Q: What does DFT-PBEsol give for the (001) surface of NdSbTe (space group P4/nmm) (9.2 Å film) (remark: doubtful)?
A: The DOS near EF (about ±0.2 eV) is 1.364 states/eV per atom and the spin polarisation near the Fermi level is 84.74 %.

Q: What does DFT-PBEsol give for the (010) facet of monoclinic Sc4BBr3Cl2 (space group C2/m, no. 12) (7.2 Å thick layer)?
A: The DOS near EF (about ±0.2 eV) is 0.601 states/eV per atom.